Computed values

HfZrO$_{4}$ in Pc, strontium replacing hafnium ($\mathrm{Sr_{Hf}}$), polar orthorhombic polymorph, (001) planes occupied alternately by hafnium and zirconium, defect with net charge -1, electron spin 1/2 and symmetry close to C1
functional: DD-PBE0 on HSE06 geometries
remark: this charge is never the stable one
net unpaired spin on all hafnium atoms combined: -0.02 electrons
net unpaired spin on all oxygen atoms combined: 1.00 electrons
net unpaired spin on all strontium atoms combined: 0.02 electrons
net unpaired spin on all zirconium atoms combined: -0.01 electrons